- rhombohedral H6OsTh (space group R-3m, No. 166), under 6 GPa pressure: r2SCAN change in volume -4.990 %
- monoclinic S4SiSr2 (space group P2_1/m, No. 11): SevenNet-l3i5 (machine-learned potential) (remark: without LO-TO splitting) highest zone-center phonon 516 cm⁻¹